Calculated properties

1. amorphous SiO2 slab bearing 4.1 OH per square nanometer of surface, band of the O-H stretch of OH bonded to Si (2 modes per cell) at the reacting site before the step O-H* + Si2Cl6 → O-Si(SiCl3)Cl2* + HCl (SiCl3 = trichlorosilyl), 1.5 nm² cell: DFT-PBEsol (remark: not checked against measurements; one small patch, and a learned potential made the glass; rough, from few k-points) infrared intensity (per cell, summed over both in-plane directions) 160 km/mol
2. pristine surface of amorphous InGaZnO4, surface O atom (bonded to Ga and In, and to Al of the adsorbate; 0.2 Å below the adsorbate-free surface's top heavy atom) beside reacted AlMe3 (split into C2H6Al (on O and Zn) and CH3 (on In)), coverage 0.86 per nm²: r²SCAN+rVV10 (remark: one small patch, and a learned potential made the glass; other products may be lower) bond length O-Ga 1.85 Å, bond length O-In 2.19 Å, bond length O-Al (to the adsorbate) 1.80 Å
3. the reaction CNH* → NH* + C* on Ru(0001): rev-vdW-DF2 (remark: this method missed its lab check) activation barrier from the adsorbed reactant 0.94 eV
4. monoclinic HfO2, Te substitutional on O, on the O site with 4 Hf neighbours at a mean 2.20 Å, net spin 0 μB at charge +4 and 1 μB at charge +3: DD-r²SCAN (remark: it has rearranged away from the named sites; one charge is never the lowest (negative U); an unsure charge correction; such values missed their lab check) relaxation energy (charge +4, from the geometry of charge +3) 1.65 eV, Huang Rhys factor (charge +4, from the geometry of charge +3) 46, effective phonon energy (charge +4, along the +4/+3 configuration coordinate) 32 meV, relaxation energy (charge +3, from the geometry of charge +4) 1.50 eV, Huang Rhys factor (charge +3, from the geometry of charge +4) 51, effective phonon energy (charge +3, along the +4/+3 configuration coordinate) 25 meV